{"formula": "near-surface diffusion of atomic F into the Ru(10-10) slab", "case": "1.4 F/nm², most stable site at depth ≤ 2.15 Å → most stable site at 2.15–4.3 Å depth", "xc": "RPBE + harmonic transition-state theory on rescaled rev-vdW-DF2 geometries and vibrations", "remark": "not checked against measurements; a host atom moved far off its site", "log₁₀[k(200 °C)/s⁻¹]": -12.3, "log₁₀[k(300 °C)/s⁻¹]": -8.0, "log₁₀[k(400 °C)/s⁻¹]": -5.0}